DFT results

compound	space group	theory	result	lab value
Heusler ThAu$_2$In	-	r2SCAN	density ρ 13.49 g/cm³; formation energy with respect to competing phases -44 meV per atom; cohesion energy 4.49 eV atom⁻¹; density of states at the Fermi energy 0.48 per eV per atom	-
CaZrN$_2$	R$\bar{3}$m, #166	r2SCAN	density ρ 4.98 g/cm³; cohesion energy 6.10 eV atom⁻¹	-
YTh$_3$	P$\bar{6}$m2, #187	PBEsol	density ρ 10.68 g/cm³; density of states at the Fermi energy 1.28 per eV per atom	-
NaBaIrH$_6$	F$\bar{4}$3m, #216	PBEsol	density ρ 5.20 g/cm³	-
NiZrSe$_2$	P3m1, #156	r2SCAN	density ρ 6.54 g/cm³; formation energy with respect to competing phases 76 meV per atom; cohesion energy 4.96 eV atom⁻¹	-
La$_2$MgO$_4$	I4/mmm, #139	r2SCAN	density ρ 6.40 g/cm³; formation energy with respect to competing phases 42 meV per atom; cohesion energy 6.43 eV atom⁻¹	-
BaMg$_2$IrH$_8$	R$\bar{3}$m, #166	r²SCAN+rVV10	density ρ 4.95 g/cm³; formation energy with respect to competing phases 71 meV per atom; cohesion energy 3.11 eV atom⁻¹; density of states at the Fermi energy 0.19 per eV per atom	-
SrP$_2$	P2$_1$/c, #14	r2SCAN	density ρ 3.38 g/cm³; formation energy with respect to competing phases -1 meV per atom; cohesion energy 3.81 eV atom⁻¹	-
Na3Hg6Sn4F23	P1	r2SCAN	density ρ 5.58 g/cm³; formation energy with respect to competing phases 38 meV per atom; cohesion energy 3.41 eV atom⁻¹	-
copper dialuminide (CuAl$_2$)	Pnma, #62	LDA	density ρ 4.58 g/cm³; density of states at the Fermi energy 0.30 per eV per atom	CuAl2 (θ, I4/mcm): density = 4.27 g/cm³
ScTa$_2$AlC$_2$	P6$_3$/mmc, #194	PBEsol	density ρ 9.34 g/cm³; density of states at the Fermi energy 0.25 per eV per atom	-
indium(I) chloride (InCl)	Cmcm, #63	r²SCAN+rVV10	density ρ 4.44 g/cm³; formation energy with respect to competing phases 7 meV per atom; cohesion energy 2.98 eV atom⁻¹	density = 4.18 g/cm³ (red, 298 K); InCl (P213): cohesive energy = 2.95 eV per atom
metaboric acid (HBO$_2$)	P1, #1	r2SCAN	density ρ 2.48 g/cm³; formation energy with respect to competing phases 34 meV per atom; cohesion energy 5.53 eV atom⁻¹	HBO2 (cubic, P-43n): density = 2.487 g/cm³ (single crystal)
LiY$_2$Si$_2$	P4/mbm, #127	PBE	density ρ 3.73 g/cm³; formation energy with respect to competing phases 48 meV per atom; cohesion energy 4.49 eV atom⁻¹; density of states at the Fermi energy 0.63 per eV per atom	-
CoVO$_4$	Cmmm, #65	r2SCAN	density ρ 5.32 g/cm³; formation energy with respect to competing phases 76 meV per atom; cohesion energy 5.38 eV atom⁻¹	-
Ge$_2$As$_2$Te	Cc, #9	r²SCAN+D4	density ρ 5.43 g/cm³	-
Sr$_2$La$_3$N$_3$H$_4$	I4/mmm, #139	r2SCAN	density ρ 5.24 g/cm³; cohesion energy 4.30 eV atom⁻¹	-
Sc$_2$PdPt	Fm$\bar{3}$m, #225	r2SCAN	density ρ 9.16 g/cm³; formation energy with respect to competing phases -7 meV per atom; cohesion energy 5.59 eV atom⁻¹; density of states at the Fermi energy 0.56 per eV per atom	-
lead tetraiodide (PbI$_4$)	R$\bar{3}$m, #166	rev-vdW-DF2	density ρ 4.92 g/cm³; formation energy with respect to competing phases 98 meV per atom	-
Lu$_2$BiSbS$_6$	R3, #146	r²SCAN+D4	density ρ 5.77 g/cm³	-
Sc$_4$SnN$_3$	P3m1, #156	r2SCAN	density ρ 5.02 g/cm³; formation energy with respect to competing phases 22 meV per atom; cohesion energy 6.00 eV atom⁻¹; density of states at the Fermi energy 0.21 per eV per atom	-
TiGe$_2$TeF$_6$	Amm2, #38	r²SCAN+D4	density ρ 4.04 g/cm³; formation energy with respect to competing phases 98 meV per atom	-
ZrCuSi	Pnma	r2SCAN	density ρ 6.56 g/cm³; formation energy with respect to competing phases -33 meV per atom; cohesion energy 5.46 eV atom⁻¹; density of states at the Fermi energy 0.39 per eV per atom	-
MgCuSn	P4/nmm	r2SCAN	density ρ 5.92 g/cm³; formation energy with respect to competing phases 58 meV per atom; cohesion energy 3.09 eV atom⁻¹; density of states at the Fermi energy 0.27 per eV per atom	-
Ca$_2$PCl	R$\bar{3}$m, #166	r²SCAN+rVV10	density ρ 2.43 g/cm³; formation energy with respect to competing phases 17 meV per atom; cohesion energy 4.28 eV atom⁻¹	-
Rb$_2$I$_3$Br	Cmcm, #63	r²SCAN+rVV10	density ρ 3.81 g/cm³; cohesion energy 2.44 eV atom⁻¹	-
Cd$_2$ZnSi$_2$O$_7$	P$\bar{4}$2$_1$m, #113	r2SCAN	density ρ 5.13 g/cm³; formation energy with respect to competing phases 70 meV per atom; cohesion energy 4.92 eV atom⁻¹	-
ScGeH	Cmcm, #63	r2SCAN	density ρ 4.98 g/cm³; cohesion energy 4.05 eV atom⁻¹; density of states at the Fermi energy 0.231 per eV per atom	-
Ba$_2$VN$_3$	Cmce, #64	r²SCAN+rVV10	density ρ 5.59 g/cm³; cohesion energy 5.32 eV atom⁻¹	-
PtTe2	P-3m1	r²SCAN+rVV10	density ρ 9.97 g/cm³; formation energy with respect to competing phases -80 meV per atom; cohesion energy 4.14 eV atom⁻¹; density of states at the Fermi energy 0.40 per eV per atom	density = 10.16 g/cm³ (moncheite)
SiBr2	Pnma	optB86b-vdW	density ρ 3.34 g/cm³; formation energy with respect to competing phases 27 meV per atom	-
Na$_3$AuS$_2$	R$\bar{3}$c, #167	r²SCAN+rVV10	density ρ 4.02 g/cm³; formation energy with respect to competing phases -19 meV per atom; cohesion energy 3.26 eV atom⁻¹	-